three-reactant thermal ALD of molybdenum on the Mo(111) facet, with a MoCl4 dose, then an O2 dose, then a H2 dose, doses: 10 Pa for 2 s then 100 Pa for 10 s then 100 Pa for 10 s, with 5 s purges / a mean-field microkinetic model on rev-vdW-DF2 (worse than guessing on published processes) (remark: this model missed its lab check; saturation is unsure, as dense layers rebuild the surface; etching; that may be false, as this functional puts deposition too far uphill; the cycles swing, perhaps falsely, and their mean is taken) / net growth per cycle of molybdenum at a deposition temperature of 300 °C -2.8 atoms/nm²
three-pulse thermal ALD process for Mo3Si with MoI4 first, SiH4 second and H2 third on Si-terminated Mo3Si(110), doses: 10 Pa for 2 s then 100 Pa for 10 s then 100 Pa for 10 s, with 5 s purges / a mean-field microkinetic model on optB88-vdW//rev-vdW-DF2 (worse than guessing on published processes) (remark: this model missed its lab check; growth from the precursor alone may be false; some by-products' volatility is assumed; self-limited growth, off the film's composition) / net growth per cycle of molybdenum at a deposition temperature of 100 °C 6.6 atoms/nm² / net growth per cycle of silicon at a deposition temperature of 100 °C 13 atoms/nm²